Simulation summary

Formula & Symmetry & Method & Reflectivity for light of wavelength 450 nm [%] & Reflectivity for light of wavelength 550 nm [%] & Reflectivity for light of wavelength 633 nm [%] & Reflectivity for light of wavelength 650 nm [%] \\
\hline
Mg2NiZn & Imm2 & DFT (r2SCAN) & 66 & 62 & 53 & 52 \\
Mg2RuB6 & Pbam & DFT (r2SCAN) & 40 & 38 & 37 & 38 \\
La3Ru2Cu2Ge4 & Immm & DFT (r2SCAN) & 42 & 46 & 48 & 47 \\
PdSnSe & P213 & DFT (r2SCAN) & 49 & 48 & 51 & 50 \\
Mn3Si4 & I4/mmm & DFT (r2SCAN) & 45 & 48 & 47 & 46 \\
LuNiSn4 & Cmmm & DFT (r2SCAN) & 57 & 61 & 64 & 65 \\
La3Rh4Sn4 & Immm & DFT (r2SCAN) & 50 & 50 & 52 & 53 \\
LaPd7Cu5 & Imm2 & DFT (r2SCAN) & 52 & 54 & 57 & 57 \\
Sr2Pd6In & C2/m & DFT (r2SCAN) & 52 & 52 & 54 & 54 \\
Ca3Cu3Ge & C2/m & DFT (r2SCAN) & 46 & 56 & 58 & 58 \\
Sr2Pd4Zn5 & Fmmm & DFT (r2SCAN) & 49 & 62 & 69 & 69 \\
Ca3PtGa3Ge2 & P-62m & DFT (r2SCAN) & 55 & 58 & 54 & 54 \\
Y2PtSb & Amm2 & r2SCAN+rVV10 & 50 & 43 & 45 & 44 \\
Ti5Ge2Bi & I4/mcm & DFT (r2SCAN) & 45 & 47 & 48 & 48 \\
Rh4Zn3Ge & I4/mmm & DFT (r2SCAN) & 51 & 52 & 48 & 48 \\
anti-CdI2-type Ta2C & - & DFT (r2SCAN) & 46 & 49 & 50 & 51 \\